YAlSi3 in Imma, wavelength: 300, thickness: 10 | PBEsol | lowest plasma energy ħω_p over all polarisations: 5.07 eV | principal plasma energy ratio ħω_p,mid/ħω_p,max: 0.89 | spectral reflectance at 300 nm: 67 % | plasmonic quality factor −ε_1/ε_2 at 300 nm: 0.85 | perceptual lightness L*: 88 | redness (a*): 1
YCI in C2/m, no. 12 | r2SCAN+rVV10 | mean interband contribution to Im ε between 800 and 2500 nm: 8.5 | ⟨σ_abs⟩/V over the 700–1350 nm band for a small sphere in H₂O: 14.9 μm² per μm³ | ⟨σ_abs⟩/V over the 400–700 nm band for a small sphere in H₂O: 16.3 μm² per μm³
MoW₂Cs₆O₁₂ in C2/m, no. 12 | r2SCAN (remark: without LO-TO splitting) | top zone-centre optical mode: 933 1/cm
BiBa₄NTe in I4mm, no. 107 | r2SCAN+rVV10 | volume per atom: 37.0 A^3/atom
SnAu₂Mg in P4/mmm, no. 123 | r2SCAN | volume per atom: 19.5 A^3/atom
Lu2H3Br2 in R-3m | r2SCAN+rVV10, for the best-conducting or the mean polarisation | lowest plasmon energy for the most conductive or the average polarisation: 1.41 eV
W₃Sr₂Cs₂O₁₂ in C2, no. 5 | r2SCAN | magnetic moment per atom: 0.00 μ_B/atom
NbAs₂S₂ in P-3m1, no. 164 | r2SCAN+D3 | volume per atom: 21.1 A^3/atom